DFT results

the Bethe-Salpeter equation (on r²SCAN's bands) predicts that rubidium zirconate in Cmcm (gap: HSE06) has a binding energy of the lowest singlet exciton by the Bethe-Salpeter equation of 1.023 eV, a height of the first bright exciton above the lowest singlet of 0.000 meV, a total oscillator strength of the first bright exciton of 0.40 per nm³, a best-polarised oscillator strength of the first bright exciton of 1.2 per nm³ and a height of the lowest singlet exciton above the lowest triplet of 119.8 meV.
the Bethe-Salpeter equation (on r²SCAN's bands) predicts that HfBrCl in P-3m1 has a binding energy of the lowest singlet exciton by the Bethe-Salpeter equation of 0.188 eV, a height of the first bright exciton above the lowest singlet of 32 meV, a separation of the lowest singlet from the first that isn't dark of 32 meV, a total oscillator strength of the first bright exciton of 1.29 per nm³, a best-polarised oscillator strength of the first bright exciton of 1.9 per nm³ and a height of the lowest singlet exciton above the lowest triplet of 128.2 meV.